First-principles data

We ran SOGGA on a chlorine-on-selenium substitution (Cl_Se) (site 2 of 2) in Y8GaP3Se4 (space group R-3m) (substituted fraction x = 1/8) and found that its N(E) within ~0.4 eV of E_F is 0.340 states/eV per atom.
We ran HSE06 on a neutral tungsten-site vacancy (V_W) (site 1 of 7) in Ta4NbW11 (space group P-4m2) (32 atoms per supercell) and found that its N(E) within ~0.4 eV of E_F is 0.491 states/eV per atom.
We ran r2SCAN+SOC on YPd3Au4 (space group C2/m) and found that its N(E) within ~0.4 eV of E_F is 0.458 states/eV per atom.
We ran r²SCAN on a europium-on-barium substitution (Eu_Ba) (site 2 of 3) in Ba5Ga (space group P4/mmm) (substituted fraction x = 1/20) (remark: doubtful: the cells may be in different spin or electronic states, so their differences needn't come from the stated change) and found that its N(E) within ~0.4 eV of E_F is 1.052 states/eV per atom, its degree of spin polarisation around E_F is 23.40 % and its total spin moment m_s of the cell is 8.694 μB.
We ran BEEF-vdW on Pt substituting for Ir in Sc4IrBi2 (space group C2/c) (1 in 4) and found that its N(E) within ~0.4 eV of E_F is 0.698 states/eV per atom.
We ran r²SCAN on a neutral zinc-site vacancy (V_Zn) (site 3 of 4) in Mg3IrZn8 (space group P3m1) (36 atoms per supercell) and found that its N(E) within ~0.4 eV of E_F is 0.239 states/eV per atom.
When Ti4GaGe7 (space group C2) is calculated with r²SCAN, the N(E) within ~0.4 eV of E_F is 0.272 states/eV per atom.
We ran GGA-PBEsol on a silicon-on-arsenic substitution (Si_As) in CaMn2As2 (space group P-3m1) (substituted fraction x = 1/12) and found that its N(E) within ~0.4 eV of E_F is 0.496 states/eV per atom, its degree of spin polarisation around E_F is -3.23 %, its total spin moment m_s of the cell is 0.266 μB and its highest spin magnetic moment among all atomic sites is 3.301 μB.
When Ta4TiPt3 (space group Cmmm) is calculated with r²SCAN, the N(E) within ~0.4 eV of E_F is 0.717 states/eV per atom and the mixing enthalpy with respect to Cmmm Ta5Pt3 and Cmmm Ti5Pt3 is 0.576 meV/atom.
We ran LDA on a neutral Se vacancy (site 1 of 2) in NbWS3Se (space group P3m1) (48-atom cell) (remark: doubtful: the cells may differ in a second way, such as a distortion that only some of them made, so their differences needn't come from the stated change) and found that its N(E) within ~0.4 eV of E_F is 0.415 states/eV per atom.
When Sc2BiS (space group C2/m) is calculated with GGA-PBEsol, the N(E) within ~0.4 eV of E_F is 0.597 states/eV per atom.
When a barium-on-lanthanum substitution (Ba_La) (14-fold site) in La3GaAl3 (space group P-1) (substituted fraction x = 1/12) is calculated with r²SCAN (remark: doubtful: the cells may differ in a second way, such as a distortion that only some of them made, so their differences needn't come from the stated change), the N(E) within ~0.4 eV of E_F is 0.753 states/eV per atom.
We ran GGA-PBEsol on Ta3NbP4 (space group Cm) and found that its N(E) within ~0.4 eV of E_F is 0.479 states/eV per atom and its mixing enthalpy with respect to Cmcm TaP and Cmcm NbP is -0.623 meV/atom.
We ran r²SCAN on VFe5C2 (space group P21) (remark: doubtful) and found that its N(E) within ~0.4 eV of E_F is 0.601 states/eV per atom, its degree of spin polarisation around E_F is -30.33 %, its highest spin magnetic moment among all atomic sites is 2.560 μB and its mixing enthalpy with respect to Pnma V3C and Pnma Fe3C is -7.955 meV/atom.
When a tellurium-on-arsenic substitution (Te_As) in MgNi2AsO6 (space group R3) (substituted fraction x = 1/4) is calculated with r2SCAN+rVV10, the N(E) within ~0.4 eV of E_F is 0.203 states/eV per atom, the degree of spin polarisation around E_F is 98.57 %, the total spin moment m_s of the cell is 13 μB and the highest spin magnetic moment among all atomic sites is 1.600 μB.
When Pb substituting for In in Nb3In (space group Pm-3n) (1 in 8) is calculated with HSE06, the N(E) within ~0.4 eV of E_F is 1.050 states/eV per atom.